Simulation summary

| Compound | Space group | System | Functional | Remark | Result |
|---|---|---|---|---|---|
| amorphous phase of HfAl2O5 | - | reaction Al-O + H2 → Al-H + H-O of one molecule with one Al-O bond, TS, typical Al–O bond of 1.79 Å, attacked Al: 4 O, leaving O: 1 Al, 2 Hf at 120°, 128° to the bond | r²SCAN+rVV10 | a learned potential made the glass; other bonds change too; the attacked bond doesn't fully break | imaginary frequency ν‡ with the rest of the glass network frozen 660 cm-1; distance between the attacked Al and the leaving O 1.90 angstrom; distance of the molecule's attacking hydrogen atom from the attacked aluminum atom 1.99 angstrom; H(attacking)–H(transferred) distance 1.26 angstrom; leaving O–transferred H separation 1.10 angstrom |
| α-aluminium oxide | - | (Zr_Al–Zn_Al) defect complex, charge -1, spin 1/2, about C1 symmetry, nucleus: Zn with 6 O at 1.91 to 2.24 Å, part of the defect, 2.82 Å from the atom with the most spin | r²SCAN on HSE06 geometries | the isotropic part lacks core polarization | ⁶⁷Zn Fermi contact parameter a 0.91 MHz; ⁶⁷Zn anisotropic hyperfine constant b (A∥ = a + 2b) 0.39 MHz |
| wurtzite AlN | P63mc | vanadium (V, which isn't a vacancy) on Al's site, charge -1, spin 3/2, about C1 symmetry, nucleus: Al with 4 N at 1.84 to 1.91 Å, 3.14 Å from the atom with the most spin | PBEsol on HSE06 geometries | - | e²qQ/h of ²⁷Al -4.41 MHz; atomic spin population (Voronoi partitioning) 0.017 electrons |
| an O vacancy with added H near the interface of amorphous SiO2 on amorphous InGaZnO4 | - | 5.6 Å into the amorphous SiO2 from interface 2 | TASK | one site in one model; the passivant doesn't stay bonded at the defect; the same calculation in HSE06 missed its lab check | thermodynamic transition level ε(+3/+1) relative to the valence band maximum of amorphous InGaZnO4 0.76 eV |
| amorphous In-Ga-Zn oxide (In:Ga:Zn = 4:1:1) | - | In atom (bonded to 6 O; 3.99 Å from the defect) at interstitial H (charge -1; as a hydroxyl; nearest metals Ga at 2.4 Å, In at 2.7 Å, In at 2.7 Å, In at 2.9 Å and In at 3.1 Å) | r²SCAN | not checked against measurements; a learned potential made the glass; metals trap two of the electrons, and in HSE06 such forms are almost never as stable as charge +1; includes a lasting rearrangement of the glass; without the cell's charged background, about 0.2 eV higher per unit of positive charge; with the core hole its sign may differ | initial-state In 1s core-level binding energy shift relative to the In average in the defect-free film -0.22 eV; initial-state In 1s core-level shift (CLS) from the same atom's binding energy in the pristine structure -0.51 eV |
| gaseous Co((CH3)3CNH)(CO)3 | - | - | PW6B95-D3(BJ)//ωB97X-D3(BJ) | a ground state's spin is unsure | relative energy of the singlet (triplet taken as zero) 20.3 kJ mol⁻¹ |
| Ni2Al3 | P-3m1 | Zr on Ni's site | optB86b-vdW on r²SCAN geometries | not checked against measurements | dissolution energy of Zr with elemental bulk Zr and Ni as reference states 2.66 eV |
| the aqueous conversion of [Sn(NO3)2(H2O)2] (roughly pentagonal pyramidal, singlet, ligand bound by 4 O) to [Sn(NO3)2(H2O)3] (square pyramidal, singlet, ligand bound by 2 O) | - | balanced by liquid water; ligand, in any protonation state: nitrate | ωB97M-V/SMD//B3LYP-D4 with no outer waters | not checked against measurements | ΔG° at 25 °C 11.2 kJ mol⁻¹ |
| pristine (0001) facet of Re | - | ordered monolayer of the carboxylic acid C9H18O2 (R-COOH → RCOO* + ½ H2, R = octyl), 5.08 molecules/nm², 1 per cell | rev-vdW-DF2 | - | tail gauche bond count 0 per cell; ⟨N_bonds⟩ (molecule–surface) 2 per molecule; mean bond length between adsorbate O and surface Re 2.13 angstrom |
| bare rutile GeO2(110) | - | ordered monolayer of C6H6O (R-OH → RO* + H*, R = phenyl, H* on a surface anion) | BEEF-vdW on rev-vdW-DF2 geometries | not checked against measurements; sensitive to the slab's thickness; a small difference, which magnifies errors; at one density or more, protons moved, so the layer isn't quite the equation's product | differential reaction energy per molecule from 3.74 to 4.20 molecules/nm² (negative = favorable) -0.5 eV |
| first reaction intermediate as water cleaves the Si-N bond of SiF3-N(SiH3)2 (a Si₃N₄ cluster model) in aqueous solution | - | 4 further explicit waters, in pure water, associative path; at this point: adduct | B3LYP-D4/C-PCM | - | length of the Si–N bond to the leaving group 1.735 angstrom; Si–O distance to the incoming group 1.730 angstrom; ∠(new bond, bond to LG) 123 ° |
| an extra V atom in amorphous Ta50N32O18 | - | relaxed from the largest voids, mean over sites | r²SCAN | a learned potential made the glass | V Bader charge in the transition state for the lowest-barrier migration hop 1.37 e; volume enclosed by the zero-flux surfaces around V at the lowest-barrier hop's saddle point 10.4 Å^3; local magnetic moment of V at the transition state of the lowest-barrier jump 1.70 μ_B; nearest-neighbor distance of V at the saddle point of the lowest-barrier hop 1.95 angstrom |
| one-third dissociated H2S monolayer on zinc-blende ZnS(110) (one molecule per surface Zn, fragments SH and H) | - | band of the S-H stretch of weakly hydrogen-bonded SH bonded to three Zn (one mode per cell) at the reacting site after the step S-H* + HfCl4 → S-HfCl3* + HCl, simulation cell of 1.2 nm² | rev-vdW-DF2 | not checked against measurements; the product may have lower forms | IR band intensity per simulation cell (electric field along the surface normal) 21 km/mol |
| Al8SbAs7 | F-43m | In on Al's site, an ordered alloy, on the 16e site with 4 As neighbours at a mean 2.48 Å, with the pure elements as reservoirs | rev-vdW-DF2 with HSE06 band edges | not checked against measurements | defect formation energy E^f for a mid-gap Fermi level 0.68 eV; favoured charge state with the Fermi energy at the middle of the band gap 0.00 e |
| (2×1) Si0.5Ge0.5(100) with one chlorine atom chemisorbed on each atom of the surface dimers | - | etch step (*Ge)GeCl3 + *Si-Cl → *Ge-*Si + GeCl4(g), where the two that stay were already bonded before the step (GeCl4 leaving, with a neighbour's Cl; once the site has reacted with 2 HCl), 1.22 nm² cell, at the germanium atom that initially has bonds of 2.15, 2.15 and 2.16 Å to chlorine and 2.49 Å to germanium and loses the 2.49 Å bond | HSE06-D3(BJ)//r²SCAN+rVV10 | r2SCAN+rVV10 missed its lab check on barriers; includes the strain of a crowded layer; its electronic state is in doubt; one random arrangement of the alloy | activation energy 1.73 eV |
| SiH3N(CH3)2 adsorbed on silicon-terminated IrSi(011) (lattice axes b < a < c) with a precoverage of 5.1 F per nm² | - | A = 1.57 nm² | RPBE//rev-vdW-DF2 | the same calculation in rev-vdW-DF2 missed its lab check on clean surfaces; it may split as it lands | surface binding energy of the adsorbate, Eb (negative if bound) -0.21 eV |